Computed values

Q: What does r²SCAN molecular dynamics give for the recoil ejection of SiI from the surface of dimerized Si(100) (2×1) carrying 1.7 I atoms/nm² on former H sites of an adlayer of one H per dimer atom (single 31.24 eV recoil event, entire SiI fragment knocked perpendicularly away from the surface, initially held by 3 Si–Si bonds with its Si atom 2.28 Å lower than the highest atom, lateral cell area 1.18 nm², 0 K)?
A: The change in potential energy ΔU at t = 8.52 fs is 0.93 eV, the change in potential energy ΔU at t = 17.23 fs is 2.67 eV, the change in potential energy ΔU at t = 26.05 fs is 4.27 eV, the change in potential energy ΔU at t = 34.98 fs is 5.44 eV, the change in potential energy ΔU at t = 44.05 fs is 6.32 eV and the change in potential energy ΔU at t = 53.26 fs is 7.07 eV.

Q: What does hybrid DFT (HSE06) give for an O atom (bonded to 3 Hf at 2.03 to 2.14 Å; 2.7 Å from the defect's centre; 4.0 Å into the amorphous HfO2 from the interface) at interstitial O (charge -2; 2.7 Å into the amorphous HfO2 from the interface) in a stack of a-HfO₂ on a-In₃GaZn₂O₈ (remark: one small model of the interface; includes a wider rearrangement of the stack; atoms move off their sites)?
A: The oxygen partial atomic charge (IAO scheme, ground state) is -0.77 e.

Task: estimate the r²SCAN+rVV10 result for the band of the symmetric N-C stretch of CH3 bonded to N (mixed with the rock of CH3 bonded to N; one mode per cell) at the reacting site after the step SiMe3(NMe2) → SiMe3* + NMe2* on uncovered GaN(101̄0) (cell area 1.0 nm²) (remark: not checked against measurements; the product may have lower forms).
Answer: absolute IR intensity A per cell (E-field perpendicular to the surface) 12 km/mol

Task: estimate the hybrid DFT (HSE06) result for a Ga-for-Zr substitution (GaZr) in baddeleyite (ZrO₂) (spin magnetic moments of 2 and 1 μB in charge states +1 and 0, respectively, metastable in charge state +1) (remark: the same atoms are lower as another defect; the host also self-traps holes; from an extrapolated curve; such barriers missed their lab check, and real ones can be far lower).
Answer: classical hole capture barrier at charge 0 from the configuration coordinate diagram 0.07 eV and Marcus barrier for hole capture in charge state 0 0.09 eV

Q: What does LAK on r²SCAN geometries give for an O atom (bonded to 3 Ga; 2.82 Å from the defect) at an O vacancy (charge +2; the missing O was bonded to 2 Ga and 1 Zn; nearest metals Ga at 2.0 Å, Ga at 2.4 Å, Zn at 2.9 Å, Ga at 3.0 Å and Zn at 3.7 Å) in amorphous Ga-Zn oxide (Ga:Zn = 2:1) (remark: such values missed their lab check; a learned potential made the glass; includes a lasting rearrangement of the glass)?
A: The electric quadrupole coupling constant C_Q of the O-17 nucleus is 5.88 MHz.

Task: estimate the r²SCAN+rVV10//rev-vdW-DF2 result for the decomposition of surface-bound HCHO to surface-bound CH₂ and O on Mo(110) with 10.7 coadsorbed F atoms per nm² (surface cell area 1.12 nm²) (remark: the same calculation in rev-vdW-DF2 missed its lab check on clean surfaces' barriers; the layer has a lower arrangement that the search missed; the layer rearranges into a higher form than its reference, and a lower one may exist).
Answer: transition-state energy relative to that on the clean surface, both referenced to the gas phase 0.45 eV

Q: What does DD-PBE0 on HSE06 geometries give for the H–Si complex (Hᵢ–Si_La) in A-La₂O₃ (charge +1, spin 1/2, about C1 symmetry, nucleus: La with 7 O at 2.34 to 2.80 Å, 3.85 Å from the atom with the most spin) (remark: this charge is never the stable one; probably depends on the cell's size)?
A: The atomic spin population (Voronoi partitioning) is 0.005 electrons.

Q: What does DFT-PBEsol give for W₅Si₃ [No. 140] (W₅Si₃-type phase, under pure shear stress on (110) along [11̄1]) (remark: past the peak, where the crystal may have given way)?
A: The true stress in shear at 22.3% strain is 13.3 GPa.

Q: What does ωB97X-D3(BJ) give for the gas-phase ligand exchange TiHCpCl2 + BH3 → TiH2CpCl + BH2Cl?
A: The Ti-H distance (new bond, first product) is 1.68 Å, the Mayer bond order of the first product's new titanium–hydrogen bond is 0.94 and the Hirshfeld partial charge on the Ti atom of the first product is 0.34 e.

Q: What does harmonic transition-state theory on optB88-vdW//rev-vdW-DF2 give for the reaction Rh(EtCp)(cod)* → Rh(cyclo[C(CHCH3)CHCHCHCH])(cod)* + H* on Rh(111) (cod: 1,5-cyclooctadiene) (remark: the same calculation in rev-vdW-DF2 missed its lab check on barriers; an adsorbate's ring lies on the surface, and has nearly left its metal)?
A: The log10 of the reverse rate constant in s⁻¹ at 300 °C, per site at unit coverages is -5.9.

Task: estimate the CCSD(T)//ωB97X-D3(BJ) result for the gas-phase reaction SiF₂I₂ + HI → SiFI₃ + HF.
Answer: enthalpy change of the reaction at 298 K 67.9 kJ mol⁻¹

Q: What does LAK on r²SCAN geometries give for an O atom (bonded to 1 In and 3 Zn; 3.75 Å from the defect) at interstitial H (charge -1; as a hydroxyl; nearest metals Zn at 2.2 Å, Zn at 2.4 Å, Zn at 2.5 Å, Zn at 2.5 Å and Zn at 2.6 Å) in indium zinc oxide (amorphous, 1 In per 3 Zn) (remark: such values missed their lab check; a learned potential made the glass; it may ionize in a larger cell; metals trap two of the electrons, and in HSE06 such forms are almost never as stable as charge +1)?
A: The electric quadrupole coupling constant C_Q of the O-17 nucleus is 2.49 MHz.

Task: estimate the PBEsol on HSE06 geometries result for the W–La complex (WHf–LaZr) in ZrHfO₄ [No. 7] (polar orthorhombic phase, Hf and Zr in alternate (001) planes, charge -1, spin 1, about C1 symmetry, nucleus: Hf with 7 O at 2.02 to 2.26 Å, 3.47 Å from the atom with the most spin) (remark: hardly checked against measurements for such a metal; the isotropic part lacks core polarization).
Answer: ¹⁷⁷Hf Fermi contact hyperfine interaction 6.53 MHz and ¹⁷⁷Hf anisotropic hyperfine parameter b (A∥ = a + 2b) 0.28 MHz

Q: What does DFT (LDA) give for planar-constrained hexagonal h-AlN doped with Si on 6.25% of cation sites and charge-balanced by 2.08% cation vacancies (epitaxially strained to the (0001) plane of the wurtzite phase at 0% biaxial strain, single Al₄₄Si₃N₄₈ SQS) (remark: not checked against measurements)?
A: The a is 3.080 Å and the unit-cell parameter c is 4.369 Å.

Task: estimate the LAK on r²SCAN geometries result for bulk GaN (P63mc) in which hafnium occupies 2.78% of the gallium positions (impurity density 1.2×10²¹ cm⁻³) (neutral dopants arranged periodically, fixed undoped r2SCAN cell, without spin-orbit interaction) (remark: not checked against measurements).
Answer: electron–dopant coupling strength (RMS matrix element × cell volume, Δk = 0.61 Å⁻¹, 1.21 eV from the CB edge) 18 eV Å³

Q: What does DFT (r2SCAN) give for Sb-doped ZnTe (F-43m, 2.8×10²⁰ cm⁻³, 1.56% of Te sites substituted) (neutral impurity under periodic boundary conditions, site-symmetry group -43m, cell constrained to the undoped r2SCAN+rVV10 lattice) (remark: not checked against measurements)?
A: The mean Sb nearest-neighbour bond length is 2.563 Å, the off-centre displacement of antimony is 0.00 Å and the average nearest-neighbor distance of the replaced atom in the undoped crystal is 2.633 Å.

Task: estimate the DFT (r2SCAN) result for an O atom (bonded to 2 In and 2 Zn; 3.05 Å from the defect) at interstitial H (charge -1; as H on metal; nearest metals Zn at 1.7 Å, Zn at 1.7 Å, Zn at 2.1 Å, In at 3.4 Å and Zn at 3.5 Å) in indium zinc oxide (amorphous, 1 In per 1 Zn) (remark: such values missed their lab check; a learned potential made the glass; usually not the lowest form at this charge; includes a lasting rearrangement of the glass; the sign means little, as η is near 1).
Answer: electric quadrupole coupling constant C_Q of the O-17 nucleus 1.95 MHz and EFG asymmetry parameter η 0.90

Q: What does r²SCAN+rVV10 give for polar o-phase HfO₂ (Pca21, No. 29) with S at an anion-site fraction of 6.25% (no applied stress, Hf₃₂O₆₀S₄ model cell, single-domain crystal, axis convention: 1 the longest axis, 3 parallel to P on the fluorite-referenced branch) (remark: not checked against measurements)?
A: The elastic stiffness coefficient c11 (Voigt notation) is 382 GPa, the elastic stiffness coefficient c22 (Voigt notation) is 354 GPa, the elastic stiffness coefficient c33 (Voigt notation) is 345 GPa, the elastic stiffness coefficient c23 (Voigt notation) is 130 GPa, the elastic stiffness coefficient c13 (Voigt notation) is 113 GPa and the elastic stiffness coefficient c12 (Voigt notation) is 174 GPa.

Task: estimate the LAK on r²SCAN geometries result for an O atom (bonded to 3 In and 1 Ga; 3.39 Å from the defect) at an O vacancy holding one H (charge -1; as H on metal; the missing O was bonded to 2 In and 2 Ga; nearest metals Ga at 1.6 Å, In at 2.1 Å, Ga at 2.2 Å, In at 2.8 Å and Zn at 3.4 Å) in a-In–Ga–Zn–O with cation ratio In:Ga:Zn = 3:2:1 (remark: such values missed their lab check; a learned potential made the glass; it may ionize in a larger cell; metals trap two of the electrons, and in HSE06 such forms are almost never as stable as charge +1).
Answer: electric quadrupole coupling constant C_Q of the O-17 nucleus 2.02 MHz

Task: estimate the RPBE//rev-vdW-DF2 result for the reaction CO* → C* + O* on Si-terminated tetragonal WSi2(112) precovered with 14.5 Si per nm² (surface cell area 1.24 nm²) (remark: not checked against measurements; the surface itself rearranges; the layer rearranges into a lower form than its reference; an adsorbed state may be short-lived; the search may have missed a lower arrangement of the layer).
Answer: ΔE_rxn (species adsorbed separately) -2.07 eV

Task: estimate the DD-RSH-CAM result for interstitial W in rutile MgF2 [P42/mnm] (remark: a lower state may be missing; this method missed its lab check on levels).
Answer: 0–0 transition energy for electron capture starting from charge state +4 8.91 eV, lattice relaxation energy for electron capture by the +4 charge state 1.96 eV, average phonon energy for electron capture in charge state +4 74 meV, lower bound on the HR factor for electron capture at charge +4 26.4, configuration-coordinate crossing-point barrier for electron capture by the +4 charge state 6.15 eV and vertical emission energy for radiative electron capture by the +4 state 6.95 eV

Task: estimate the DFT (r2SCAN) result for a Ga atom (bonded to 5 O; 2.79 Å from the defect) at interstitial H (charge +1; as a hydroxyl; nearest metals Ga at 2.4 Å, Ga at 2.5 Å, Ga at 2.8 Å, Ga at 3.0 Å and Ga at 3.1 Å) in amorphous Ga2O3 (remark: not checked against measurements; a learned potential made the glass; includes a lasting rearrangement of the glass; without the cell's charged background, about 0.2 eV higher per unit of positive charge; with the core hole its sign may differ).
Answer: initial-state gallium 1s core-electron binding energy minus its mean value in the film without defects 0.09 eV and initial-state contribution to the Ga 1s binding energy shift, referenced to the same atom with no defect present 0.08 eV

Task: estimate the RPBE//rev-vdW-DF2 result for CpH adsorbed on Al/Ru-terminated RuAl(110) (remark: the same calculation in rev-vdW-DF2 missed its lab check on binding energies).
Answer: harmonic-oscillator adsorption free energy at 10 Pa, 200 °C 0.53 eV, harmonic-oscillator adsorption free energy at 10 Pa, 300 °C 0.81 eV and harmonic-oscillator adsorption free energy at 10 Pa, 400 °C 1.08 eV

Q: What does DFT-PBEsol give for the band of the bend of OH bonded to Al (mixed with the Al-O stretch of OH bonded to Al; 4 modes per cell) at the reacting site before the step O-H* + MoO2Cl2 → O-MoO2Cl* + HCl on AlN(10-10), with one OH on each top Al and one H on each top N (0.9 nm² cell)?
A: The intensity-weighted mean harmonic frequency is 827 cm⁻¹.